DFT results

Calculations on K3WO7P [P3m1, No. 156] with hybrid DFT (HSE06) yield a theoretical E_gap of 5.00 eV. With r²SCAN+rVV10, we obtain for MgCl2O4 [P-1, No. 2] a formation energy from the elements of -0.77 eV/atom. With DFT (r2SCAN), we obtain for Ba2YTiO6H [Cm, No. 8] a formation energy from the elements of -3.10 eV/atom. Calculations on NbO2(ClO2) [C2] with r²SCAN+rVV10 yield a formation energy from the elements of -1.50 eV/atom. Calculations on ZnLa2O4 [P-3m1, No. 164] with DFT (r2SCAN) yield a magnetic moment per atom of 0.00 μB/atom. With DFT (r2SCAN), we obtain for PdSe2 [Pnnm, No. 58] a formation energy from the elements of -0.28 eV/atom. With DFT (PBEsol), we obtain for ThPaB4C2 [Pmm2] a formation energy from the elements of -0.55 eV/atom. With r²SCAN, from the optical spectrum, we obtain for AlPdLiSi [F-43m, No. 216] a ħω_p (Drude) of 4.54 eV. Calculations on Bi2Sn2Sr [P-3m1, No. 164] with r²SCAN with spin-orbit coupling yield an E_inv (r2SCAN, negative for inverted bands) of -0.54 eV. With DFT (r2SCAN), we obtain for MgNa3 [Pm-3m, No. 221] a ρ of 1.19 g/cm3, a ΔE vs. competing phases of 99 meV/atom, a cohesive energy of 1.14 eV/atom and a density of states at the Fermi level of 0.45 per eV per atom. Calculations on Sb2Se2S [P21/m] with DFT (r2SCAN) yield a magnetic moment per atom of 0.00 μB/atom. With hybrid DFT (HSE06), we obtain for AuYO2 [R-3m, No. 166] a volume per atom of 16.5 A^3/atom. With DFT (r2SCAN), we obtain for Sn3Cd3La2O12 [P-1, No. 2] an electronic part of the relative permittivity at the r²SCAN level of 4.57. Calculations on YHTe [P-6m2] with HSE06 with spin-orbit coupling yield a difference between the minimum direct gap and the fundamental gap (HSE06+SOC) of 0.00 eV. With r²SCAN with spin-orbit coupling, by independent particles and with the shift to HSE06's gap, at 589 nm, we obtain for CsBr2Cl [Pmc2_1, No. 26] (gap: HSE06, wavelength: 589, thickness: 500) a real part of the refractive index at 589 nm including spin-orbit effects (provided the direct gap exceeds the photon energy) of 2.21 and a SOC-included birefringence at 589 nm (if the photon energy is less than the direct gap) of 0.946. With at 1064 nm, r²SCAN carried to HSE06's gap by Miller's rule, we obtain for Pb2PF9 [P321, No. 150] (wavelength: 1064) a maximum phase-matched d_eff at 1064 nm of 0.15 pm/V, a nonlinear optical figure of merit d²/n³ for phase matching at 1064 nm of 0.01 pm²/V², a d_powder(1064 nm) of 0.46 pm/V and a largest nonlinear optical coefficient d at 1064 nm with all waves polarised in the same direction of 0.67 pm/V. With r²SCAN+rVV10, we obtain for Tl5Se2I [I4/mcm, No. 140] a magnetic moment per atom of 0.00 μB/atom. With DFT (r2SCAN), we obtain for Sn4InLi [P4/mmm, No. 123] a theoretical E_gap of 0.00 eV. Calculations on SnBiSbO6 [P312, No. 149] with hybrid DFT (HSE06) yield a magnetic moment per atom of 0.00 μB/atom. Calculations on ZnMg2 [I4/mmm, No. 139] with DFT (r2SCAN) yield a volume per atom of 19.1 A^3/atom. With r²SCAN+rVV10, we obtain for Ac2BaTe4 [I-42d, No. 122] a volume per atom of 36.5 A^3/atom. With r²SCAN, from the Fermi surface, we obtain for FeScSb [F-43m, No. 216] a mean plasma energy ħω_p of 2.15 eV. With r²SCAN, of the electrons alone, we obtain for RhAsS [P2_13, No. 198] a refr. index of 4.110 and a birefringence δ of 0.000. With r²SCAN+rVV10, we obtain for TlGaTe2 [I4/mcm] (remark: without LO-TO splitting) a highest-frequency Γ mode without LO–TO splitting of 227 1/cm.